DFT results

| formula | symmetry | case | theory | remark | result |
|---|---|---|---|---|---|
| initially bare β-Si3N4(10-10), after adsorbing 3.0 HCl per nm² | - | 1.32 nm² cell | r2SCAN+rVV10 | a rebuilt layer, which a real surface needn't reach | mean Bader charge (added Cl bonded to 1 Si) -0.79 e; mean Cl-Si bond length (added Cl bonded to 1 Si) 2.051 Å |
| Tl-substituted InAs (F-43m, 3.12% Tl occupancy on the In site, 5.6×10²⁰ cm⁻³) | - | periodically repeated neutral impurity, at the pure host's r2SCAN+rVV10 lattice constants, SOC not included | HSE06 on r2SCAN geometries | not checked against measurements | number of free carriers per dopant in the host's bands 0.00; theoretical band gap of the undoped host 0.381 eV; theoretical gap between the doped cell's filled and empty bands (at the sampled k-points) 0.329 eV |
| m-ZrO<sub>2</sub> (011) slab in vacuum (P21/c, 8 cation layers) | - | pristine surface | r2SCAN+rVV10 | not checked against measurements | mean bond length in cation layer 1 (counted from the surface, mean of both faces) 2.078 Å; mean bond length in cation layer 2 (counted from the surface, mean of both faces) 2.138 Å; mean bond length in cation layer 3 (counted from the surface, mean of both faces) 2.141 Å; mean bond length in cation layer 4 (counted from the surface, mean of both faces) 2.145 Å |
| amorphous In-Ga-Zn-O (In:Ga:Zn = 1:1:2) | - | Zn atom (bonded to 4 O; 3.90 Å from the defect) at interstitial H (charge -1; as a hydroxyl; nearest metals Zn at 2.5 Å, Zn at 2.6 Å, Ga at 2.9 Å, In at 3.4 Å and Ga at 3.5 Å) | HSE06 on r2SCAN geometries | such values missed their lab check; a learned potential made the glass; metals trap two of the electrons, and in HSE06 such forms are almost never as stable as charge +1 | quadrupole coupling C_Q of ⁶⁷Zn 24.0 MHz |
| unsaturated bond on a Ga atom bonded to three N atoms, close to the interface of Al<sub>2</sub>SiO<sub>5</sub> on GaN(0001) | - | 0.9 Å into the GaN from interface 1, the Ga face, (0001), of GaN against Al2SiO5, total charge 0, reaction: Ga• + H2 → Ga-H + H | LC-ωPBE | one path at one site in one model; the released atom ends up bonded, not free; not checked against measurements | energy of the initial state relative to the neutral dangling bond alone and H2 in the gas 1.10 eV; energy of the transition state relative to the neutral dangling bond alone and H2 in the gas 1.61 eV; reaction energy from separated reactants to separated products 1.22 eV |
| CH<sub>3</sub>C(C)CC(CH<sub>2</sub>)CH<sub>2</sub>* → CH<sub>3</sub>C(C)CC(CH)CH<sub>2</sub>* + H* on Ru(10-15) | - | - | optB88-vdW//rev-vdW-DF2 | the same calculation in rev-vdW-DF2 missed its lab check | activation barrier from the adsorbed reactant 0.67 eV |
| InGaZnO<sub>4</sub> (amorphous, quench rate = 3 K/ps) | - | Zn atom (bonded to 4 O; 3.33 Å from the defect) at an O vacancy (charge 0; the missing O was bonded to 3 Ga; nearest metals Ga at 1.7 Å, Ga at 1.9 Å, Ga at 2.4 Å, Ga at 2.8 Å and Zn at 3.3 Å) | r2SCAN | not checked against measurements; a learned potential made the glass; with the core hole its sign may differ | initial-state Zn 1s binding-energy shift (relative to its element's mean in the defect-free film) -0.66 eV; initial-state Zn 1s binding-energy shift (relative to the same atom without the defect) -0.07 eV |
| hydroxylated α-cristobalite SiO<sub>2</sub>(101) with 4.9 single silanols per nm² | - | reaction O-SiMe2(NMe2)* + N2H4 → O-SiMe2(NHNH2)* + HNMe2 (co-reactant's ligand exchange; following O-H* + SiMe2(NMe2)2 → O-SiMe2(NMe2)* + HNMe2; the grafted Si is bonded to one O of the surface), 1.63 nm² surface cell | r2SCAN+rVV10 | not checked against measurements | adsorption energy before reaction (negative if bound) -0.88 eV; reaction energy (from the separated reactants to the separated products) 0.24 eV; reaction energy (from the separated reactants to the separated products, at the best site found) -0.11 eV; reaction energy (from the separated reactants to the adsorbed products, before desorption) -0.15 eV; desorption energy of the gaseous product 0.38 eV |
| bare Mo(110) | - | surface Mo atom (bonded to 10 Mo, and to In of the adsorbate; level with the adsorbate-free surface's top heavy atom; one of 3 alike) beside intact adsorbed InMe3, coverage 0.89 per nm² | r2SCAN+rVV10 | partly dissociated, with a bond stretched by over 18%; at best metastable, as a reacted form is lower | shortest bond length Mo-Mo 2.65 Å; longest bond length Mo-Mo 3.21 Å; bond length Mo-In (to the adsorbate) 2.92 Å |
| MoO<sub>2</sub>Br<sub>2</sub>(a) + H(a) → MoO<sub>2</sub>Br(a) + HBr(a) on Mo<sub>3</sub>Si(110) (Si-terminated) | - | - | harmonic transition-state theory on rev-vdW-DF2 | this method missed its lab check on barriers; only an estimate, as no saddle converged | log10 of the forward rate constant in s⁻¹ (200 °C, per site at unit coverages) -2.2; log10 of the forward rate constant in s⁻¹ (300 °C, per site at unit coverages) 0.9; log10 of the forward rate constant in s⁻¹ (400 °C, per site at unit coverages) 3.1; log10 of the backward rate constant in s⁻¹ (300 °C, per site at unit coverages) 8.4 |
| SiO<sub>2</sub>-on-Si<sub>3</sub>N<sub>4</sub> structure | - | O atom (bonded to 2 Si at 1.67 to 1.68 Å and 1 Na at 2.56 Å; bonded to the added Na; 4.1 Å into the amorphous SiO2 from the interface) at interstitial Na (charge +1; 2.9 Å into the amorphous SiO2 from the interface) in a stack | HSE06 ΔSCF | atoms' shifts narrowly missed their lab check; one small model of the interface | core-level O 1s binding-energy shift (relative to the same atom without the defect) 1.06 eV |
| diamond cubic Si | Fd-3m | As on Si's site next to interstitial C, charge 0, spin 1/2, about Cs symmetry, nucleus: Si with 3 Si at 2.31 to 2.37 Å and 1 As at 2.34 Å, 3.36 Å from the atom with the most spin, mean of 2 alike | r2SCAN on HSE06 geometries | sensitive to the k-mesh; the isotropic part lacks core polarization | isotropic ²⁹Si hyperfine coupling a -38.8 MHz; axial ²⁹Si hyperfine coupling b (A∥ = a + 2b) -5.41 MHz |
| Si/Ti co-doped tetragonal HfO<sub>2</sub> (P42/nmc) with 3.12% Si and 3.12% Ti on the cation sites | - | σ = 0, single SQS configuration, Hf<sub>30</sub>SiTiO<sub>64</sub> | PBEsol | not checked against measurements; the tetragonal cell is distorted, and is tetragonal only on average | shortest edge of the pseudocubic cell 5.040 Å; middle edge of the pseudocubic cell 5.041 Å; longest edge of the pseudocubic cell 5.177 Å |
| initially bare α-Al<sub>2</sub>O<sub>3</sub>(0001) slab carrying 15.3 adsorbed HF per nm² | - | 1.37 nm² surface cell | r2SCAN+rVV10 | a rebuilt layer, which a real surface needn't reach; from a provisional projection | mean ICOHP of the intact back bonds to Al before the modification (surface O bonded to 1 H of the added atoms) -5.35 eV; mean ICOHP of the intact back bonds to Al after the modification (surface O bonded to 1 H of the added atoms) -4.58 eV |
| CuAl<sub>2</sub> (110) | #140 | outer planes as cut: Al2/Al/Cu2/Al at depths of 0.0/1.4/2.1/2.9 Å, axes: 6.0 × 6.0 × 4.9 Å | optB88-vdW//rev-vdW-DF2 | not checked against measurements | surface energy (at mid-range chemical potentials) 1.05 J/m2 |
| non-polar orthorhombic Hf<sub>0.5</sub>Zr<sub>0.5</sub>O<sub>2</sub> (space group Pbcn) doped with 12.5 cat.% Te | - | σ = 0, single SQS configuration, Hf<sub>14</sub>Zr<sub>14</sub>Te<sub>4</sub>O<sub>64</sub> | HSE06 on r2SCAN+rVV10 geometries | not checked against measurements | energy relative to the polar Pca21 phase 30.3 meV per formula unit |